DFT results

Crystal; Symmetry; System; Method; Specific surface energy [J/m^2]
tetragonal Hg2SiS4; #121; (101) slab, 15.1 Å film; PBEsol; 0.17
trigonal InSiO3; #162; (11-20) slab, 9.5 Å film; HSE06; 0.94